Computed values

At the r²SCAN+D3(BJ) level, ZrCl3 in P63/mcm (+1.6% biaxial strain in the (0001) plane, other dimensions held) (remark: doubtful: the k-points may have missed a band edge, or a crossing of bands) shows a DOS near E_F (about ±0.2 eV) of 0.059 states/eV per atom. At the GGA-PBEsol level, Hf₂WMo₂C₅ in #166 (-1% biaxial strain in the (0001) plane) shows a DOS near E_F (about ±0.2 eV) of 0.457 states/eV per atom, a total energy per atom referenced to zero strain of 4.111 meV/atom and a ⟨σ_∥⟩ (tension positive) of -5.555 GPa. According to GGA-PBEsol, HfTa₃N₄ in #166 has a DOS near E_F (about ±0.2 eV) of 0.358 states/eV per atom. At the LAK level, CdZrH6 in R-3m shows a DOS near E_F (about ±0.2 eV) of 0.052 states/eV per atom. According to r²SCAN, ordered Ti₀.₅Zr₀.₅Si₂ in #38 has a DOS near E_F (about ±0.2 eV) of 0.204 states/eV per atom. At the GGA-PBEsol level, BaAl₄ in #139 shows a DOS near E_F (about ±0.2 eV) of 0.269 states/eV per atom. At the GGA-PBEsol level, PbZnSiS₄ in #160 (-1.5% biaxial strain in the (0001) plane, other dimensions held) shows a DOS near E_F (about ±0.2 eV) of 0.233 states/eV per atom. According to WC, CoAuNi₂Si₄ in #6 has a DOS near E_F (about ±0.2 eV) of 0.293 states/eV per atom. According to GGA-PBEsol, La₂Ni₂GaAs in #44 (+0.5% biaxial strain in the (001) plane) has a DOS near E_F (about ±0.2 eV) of 0.636 states/eV per atom, a total energy per atom referenced to zero strain of 0.238 meV/atom and a ⟨σ_∥⟩ (tension positive) of 0.493 GPa. At the DFT-LDA level, ZnSnS₂ in #129 (at 2 GPa) shows a DOS near E_F (about ±0.2 eV) of 0.219 states/eV per atom. At the GGA-PBEsol level, Nb₂W₃C₂N₃ in #6 (+3% biaxial strain in the (010) plane, other dimensions held) shows a DOS near E_F (about ±0.2 eV) of 0.173 states/eV per atom. According to AM05, a 2D sheet of CoTe₂ (cobalt ditelluride) (+2% biaxial strain in its plane) has a DOS near E_F (about ±0.2 eV) of 0.853 states/eV per atom, a total energy per atom referenced to zero strain of 6.918 meV/atom and a mean in-plane stress (σ_xx + σ_yy)/2 (negative in compression) of 1.178 N/m. According to GGA-PBEsol, ordered HfGe₀.₅Si₁.₅ in #5 (on the lattice of Ti2GeSi3) has a DOS near E_F (about ±0.2 eV) of 0.275 states/eV per atom. According to GGA-PBE, ordered Cu₂Sb₀.₅As₀.₅ in #99 has a DOS near E_F (about ±0.2 eV) of 0.341 states/eV per atom. According to GGA-PBEsol, TiWGe in P-62m (+1% biaxial strain in the (11-20) plane, other dimensions held) has a DOS near E_F (about ±0.2 eV) of 0.889 states/eV per atom, a total energy per atom referenced to zero strain of 3.390 meV/atom and a ⟨σ_∥⟩ (tension positive) of 4.015 GPa. At the DFT-LDA level, ZrIr4Hg in F-43m shows a DOS near E_F (about ±0.2 eV) of 0.886 states/eV per atom.